{"formula": "MnCu2Zn6", "sg": "C2/m", "xc": "r²SCAN", "elastic tensor component C44 [GPa]": 49.6, "elastic tensor component C55 [GPa]": 58.4, "elastic tensor component C66 [GPa]": 60.3, "elastic tensor component C15 [GPa]": -3.2, "elastic tensor component C25 [GPa]": 5.3, "elastic tensor component C35 [GPa]": -2.0}
{"formula": "monoclinic Nb2Te2Se", "sg": "C2/m", "xc": "r²SCAN", "elastic tensor component C46 [GPa]": -23.3}
{"formula": "tetragonal NiMnScGe2", "sg": "I-4m2", "xc": "r²SCAN", "elastic tensor component C11 [GPa]": 167, "elastic tensor component C12 [GPa]": 83.9, "elastic tensor component C13 [GPa]": 82.5, "elastic tensor component C33 [GPa]": 204, "elastic tensor component C44 [GPa]": 53.8, "elastic tensor component C66 [GPa]": 49.2}
{"formula": "tetragonal InLa5Te8", "sg": "I-4", "xc": "r²SCAN+rVV10", "elastic tensor component C16 [GPa]": 4.0}
{"formula": "orthorhombic Al2Ag5La", "sg": "Immm", "xc": "r²SCAN", "elastic tensor component C44 [GPa]": 8.7, "elastic tensor component C55 [GPa]": 43.1, "elastic tensor component C66 [GPa]": 32.4}
{"formula": "monoclinic Ca2Si5N8", "sg": "P21", "xc": "r²SCAN", "elastic tensor component C44 [GPa]": 99.4, "elastic tensor component C55 [GPa]": 64.9, "elastic tensor component C66 [GPa]": 115, "elastic tensor component C15 [GPa]": -36.4, "elastic tensor component C25 [GPa]": 2.5, "elastic tensor component C35 [GPa]": -6.8}
{"formula": "tetragonal CuLa4", "sg": "I4/m", "xc": "r²SCAN", "elastic tensor component C11 [GPa]": 49.4, "elastic tensor component C12 [GPa]": 19.2, "elastic tensor component C13 [GPa]": 16.8, "elastic tensor component C33 [GPa]": 62.6, "elastic tensor component C44 [GPa]": 16.5, "elastic tensor component C66 [GPa]": 17.7}
{"formula": "orthorhombic BiSn2Ag", "sg": "Cmcm", "xc": "r²SCAN+rVV10", "elastic tensor component C44 [GPa]": 0.0, "elastic tensor component C55 [GPa]": 32.1, "elastic tensor component C66 [GPa]": 6.6}
{"formula": "MnPd7Te2", "sg": "I4/mmm", "xc": "r²SCAN", "elastic tensor component C11 [GPa]": 153, "elastic tensor component C12 [GPa]": 116, "elastic tensor component C13 [GPa]": 119, "elastic tensor component C33 [GPa]": 169, "elastic tensor component C44 [GPa]": 56.4, "elastic tensor component C66 [GPa]": 47.0}
{"formula": "monoclinic GaCuLa", "sg": "C2/m", "xc": "r²SCAN", "elastic tensor component C46 [GPa]": 9.8}
{"formula": "orthorhombic CoTmSi", "sg": "Pnma", "xc": "r²SCAN", "elastic tensor component C11 [GPa]": 228, "elastic tensor component C12 [GPa]": 47.3, "elastic tensor component C13 [GPa]": 83.0, "elastic tensor component C22 [GPa]": 226, "elastic tensor component C23 [GPa]": 85.6, "elastic tensor component C33 [GPa]": 144}
{"formula": "tetragonal In2Zr9Mg", "sg": "P4/mmm", "xc": "r²SCAN", "elastic tensor component C11 [GPa]": 138, "elastic tensor component C12 [GPa]": 71.5, "elastic tensor component C13 [GPa]": 70.8, "elastic tensor component C33 [GPa]": 138, "elastic tensor component C44 [GPa]": 67.0, "elastic tensor component C66 [GPa]": 66.3}
{"formula": "monoclinic TiTeSe4", "sg": "C2/m", "xc": "r²SCAN+rVV10", "elastic tensor component C44 [GPa]": 41.4, "elastic tensor component C55 [GPa]": 27.3, "elastic tensor component C66 [GPa]": 13.4, "elastic tensor component C15 [GPa]": -12.4, "elastic tensor component C25 [GPa]": -2.9, "elastic tensor component C35 [GPa]": -27.4}
{"formula": "triclinic P4S10", "sg": "P-1", "xc": "r²SCAN+rVV10", "elastic tensor component C45 [GPa]": -0.6, "elastic tensor component C46 [GPa]": -1.0, "elastic tensor component C56 [GPa]": 1.0}
{"formula": "orthorhombic Mo3ZrB2C2", "sg": "Amm2", "xc": "r²SCAN", "elastic tensor component C44 [GPa]": 165, "elastic tensor component C55 [GPa]": 150, "elastic tensor component C66 [GPa]": 239}
{"formula": "rhombohedral Ir2Ta3Ti3", "sg": "R32", "xc": "r²SCAN", "elastic tensor component C11 [GPa]": 338, "elastic tensor component C12 [GPa]": 154, "elastic tensor component C13 [GPa]": 169, "elastic tensor component C33 [GPa]": 322, "elastic tensor component C44 [GPa]": 111, "elastic tensor component C14 [GPa]": 22.6}
{"formula": "rhombohedral HfAg6F12", "sg": "R-3", "xc": "r²SCAN", "elastic tensor component C15 [GPa]": -1.2}
{"formula": "triclinic AgRu2P4O14", "sg": "P-1", "xc": "r²SCAN", "elastic tensor component C24 [GPa]": 16.9, "elastic tensor component C25 [GPa]": 26.3, "elastic tensor component C26 [GPa]": -7.0, "elastic tensor component C34 [GPa]": 5.0, "elastic tensor component C35 [GPa]": 3.8, "elastic tensor component C36 [GPa]": -24.6}
{"formula": "tetragonal Pt4Rh3Ni", "sg": "I4/mmm", "xc": "r²SCAN", "elastic tensor component C11 [GPa]": 361, "elastic tensor component C12 [GPa]": 208, "elastic tensor component C13 [GPa]": 191, "elastic tensor component C33 [GPa]": 351, "elastic tensor component C44 [GPa]": 124, "elastic tensor component C66 [GPa]": 142}
{"formula": "monoclinic Cu2BS3", "sg": "Cc", "xc": "r²SCAN", "elastic tensor component C11 [GPa]": 170, "elastic tensor component C12 [GPa]": 79.4, "elastic tensor component C13 [GPa]": 66.5, "elastic tensor component C22 [GPa]": 192, "elastic tensor component C23 [GPa]": 56.6, "elastic tensor component C33 [GPa]": 183}
{"formula": "monoclinic C6H13Cl2Fe2NO11", "sg": "Cc", "xc": "r²SCAN+U+rVV10", "elastic tensor component C44 [GPa]": 11.8, "elastic tensor component C55 [GPa]": 8.4, "elastic tensor component C66 [GPa]": 6.7, "elastic tensor component C15 [GPa]": 2.2, "elastic tensor component C25 [GPa]": -0.6, "elastic tensor component C35 [GPa]": -0.3}
{"formula": "MgMnV4O12", "sg": "C2", "xc": "r²SCAN+U", "elastic tensor component C11 [GPa]": 102, "elastic tensor component C12 [GPa]": 42.1, "elastic tensor component C13 [GPa]": 37.8, "elastic tensor component C22 [GPa]": 80.7, "elastic tensor component C23 [GPa]": 32.7, "elastic tensor component C33 [GPa]": 110}
{"formula": "triclinic Ti3ScS6", "sg": "P-1", "xc": "r²SCAN", "elastic tensor component C11 [GPa]": 142, "elastic tensor component C12 [GPa]": 25.5, "elastic tensor component C13 [GPa]": 38.3, "elastic tensor component C22 [GPa]": 124, "elastic tensor component C23 [GPa]": 37.8, "elastic tensor component C33 [GPa]": 123}
{"formula": "tetragonal PdIr2ScB", "sg": "P4/mmm", "xc": "r²SCAN", "elastic tensor component C11 [GPa]": 432, "elastic tensor component C12 [GPa]": 161, "elastic tensor component C13 [GPa]": 115, "elastic tensor component C33 [GPa]": 382, "elastic tensor component C44 [GPa]": 49.7, "elastic tensor component C66 [GPa]": 114}